* KNaPb2Br6 (R3): optB88-vdW (remark: doubtful) me* 0.65 m0
* Mg2SeTe (R3m), -1.2% biaxial strain in the (0001) plane: PET-OMat-S (machine-learned potential) volume 30.2 Å^3/atom
* YLaAl4 (F-43m), on the lattice of YScAl4: HSE06 hybrid DFT (remark: without LO-TO splitting) highest-frequency Γ mode without LO–TO splitting 427 cm⁻¹
* Pt5Cu (P-62m): DFT (PBEsol) volume 14.6 Å^3/atom
* MnP2 (P6/mmm): vdW-DF (remark: not the ground state; doubtful: it includes the strain energy of another functional's geometry) E_f 0.52 eV atom⁻¹
* ScAgNiSn (F-43m): HSE06 hybrid DFT volume 17.2 Å^3/atom
* MgZnSeS (P1), -1.2% biaxial strain in the (001) plane: DFT (PBEsol) frequency of the lowest Γ-point optical mode (negative values denote imaginary frequencies) 49.99 cm⁻¹, average ε∞ 5.896, polarization-averaged long-wavelength refractive index 2.428
* CaMgSn (P6_3mc): DFT (PBEsol) C33 55.51 GPa, C44 36.34 GPa, direction-averaged Drude plasma frequency 2.072 eV, in-plane Drude plasma frequency 2.230 eV, Drude plasma frequency for light polarized along c 1.714 eV, orientation-averaged ρλ product 65.75 10⁻¹⁶ Ω m²
* BeCd4S5 (I-4), at 1 GPa: DFT (PBEsol) low-frequency dielectric constant 9.5
* Ta4C2PS (P-6m2): SevenNet-l3i5 (machine-learned potential) B0 198 GPa
* VCo3Zn2 (P4/mmm): DFT-LDA volume 11.0 Å^3/atom
* Cd2Zn5Se7 (R3m): PET-MAD-S 1.6 (machine-learned potential) E_f -0.82 eV atom⁻¹